Computed values

| Crystal | Symmetry | Method | Average volume per atom [Å^3/atom] |
|---|---|---|---|
| HfZr2Pt4Bi4 intermetallic | I-42m | HSE06 | 24.2 |